Q: What does DFT (PBEsol) give for a neutral Au vacancy (12-fold site) in SrAu3Sn2 in P-1 (24-atom cell, from the pure elements)?
A: The formation energy E_f is 0.36 eV.

Q: What does HISS give for Zr3InN2 in P63/mmc, no. 194?
A: The electronic density of states near the Fermi level (within about 0.4 eV) is 0.372 states/eV per atom.

Task: estimate the HSE06 hybrid DFT result for the (010) surface of V3Mo in Immm (12.8 Å film).
Answer: calculated band-gap energy 0.00 eV

Q: What does r2SCAN meta-GGA give for the (001) face of HfTaSi in I4/mmm, no. 139 (7.2 Å thin film)?
A: The electron work function is 3.28 eV.

Q: What does PET-OMat-S (machine-learned potential) give for Pd2Au8InSn in P-1, no. 2?
A: The bulk elastic modulus is 122 GPa.

Q: What does DFT-LDA give for a neutral N interstitial in Sc6Ga2O in Fm-3m, no. 225 (36-atom supercell, referenced to the pure elements) (remark: doubtful: it includes the strain energy of another functional's geometry)?
A: The formation energy E_f is -5.84 eV.

Task: estimate the OFR2 result for a Ga dopant on an Al site in C11b Cr2Al in I4/mmm, no. 139 (1 out of 9) (remark: doubtful: it includes the strain energy of another functional's geometry).
Answer: energy of substitution 0.24 eV

Q: What does vdW-DF3-opt1 give for a 2D sheet of Ag2TcI6 in R-3, no. 148 (2-layer-thick film)?
A: The calculated band-gap energy is 0.00 eV.

Task: estimate the HSE06 hybrid DFT result for a film, in (101) orientation, of Hf3Si2 (roughly 8 Å in thickness, outermost Hf sites occupied by Ta).
Answer: electron work function 4.02 eV

Task: estimate the HISS result for the (100) face of SrPd2P4 in I4/mmm, no. 139 (10.3 Å thin film) (remark: doubtful: it includes the strain energy of another functional's geometry).
Answer: γ_surf 0.51 J m-2

Q: What does DFT (PBEsol) give for neutral Co on the Pd site in Co3Pd in P4/mmm, no. 123 (32-atom host supercell, Pd-rich regime)?
A: The formation energy E_f is -0.10 eV.

Task: estimate the SevenNet-l3i5 (machine-learned potential) result for a neutral O interstitial in ScPd6Sb in P4/mmm (32-atom cell, from the pure elements).
Answer: formation energy E_f -0.27 eV

Task: estimate the HSE12 result for a Mn dopant on a Ta site (site 2 of 2) in 6R-tantalum(IV) selenide in R3m, no. 160 (1 out of 8).
Answer: net spin magnetic moment per cell 5.286 Bohr magnetons and largest on-site spin moment 4.191 Bohr magnetons

Q: What does r2SCAN meta-GGA give for Zn2SnGeN4 in Pmn21, no. 31?
A: The median of the energy distribution of optical transitions is 6.979 eV.

Q: What does r2SCAN meta-GGA give for CaIrO3 in Cmcm?
A: The index of refraction at 589 nm is 2.565, the extinction coefficient at 589 nm is 0.063 and the index of refraction at 193 nm is 2.315.

Q: What does HSE06 hybrid DFT give for Pb4CdS5 in Immm, no. 71?
A: The average electron effective mass is 0.22 mₑ.